Computed values

Crystal  Case  Functional  Remark  Result
interstitial H near the SiO2/Si0.75Ge0.25(001) interface, with Si0.75Ge0.25 strained to match Si  0.9 Å deep in Si0.75Ge0.25 from interface 2, bonded to 2 Si in the +1 charge state and to 1 Si in the -1 state  DFT-HSE06  one site in one model; this method missed its lab check  transition level above valence band of Si0.75Ge0.25 (+1/-1) 0.59 eV; transition level below conduction band of Si0.75Ge0.25 (+1/-1) 0.32 eV; transition level above valence band of amorphous SiO2 (+1/-1) 4.98 eV; transition level below conduction band of amorphous SiO2 (+1/-1) 2.49 eV
interstitial H near the interface of HfO2/SiO2 on Si0.75Ge0.25(001) strained to Si  0.5 Å into the Si0.75Ge0.25 from interface 4, the lower (001) face of Si0.75Ge0.25 against SiO2, bonded to 1 Si at charge +1, bonded to 1 Si at charge -1  DFT-HSE06  one site in one model; a metastable level; this method missed its lab check  transition level above valence band of Si0.75Ge0.25 (0/-1) 0.23 eV; transition level below conduction band of Si0.75Ge0.25 (0/-1) 0.68 eV; transition level above valence band of amorphous HfO2 (0/-1) 3.74 eV; transition level below conduction band of amorphous HfO2 (0/-1) 1.82 eV; transition level above valence band of amorphous SiO2 (0/-1) 4.31 eV; transition level below conduction band of amorphous SiO2 (0/-1) 3.17 eV